| formula | symmetry | case | functional | remark | formation energy relative to that of O's most stable site (extreme Ru-rich limit, where a native defect costs no energy) [eV] | formation energy relative to that of O's most stable site (extreme Si-rich limit, where a native defect costs no energy) [eV] | formation energy relative to that of O's most stable site (chemical potentials midway between their two extremes) [eV] |
|---|---|---|---|---|---|---|---|
| ruthenium monosilicide | Pm-3m | defect pair of O at an interstitial site and a Si-site vacancy | RPBE | not checked against measurements | 0.25 | 2.73 | 1.49 |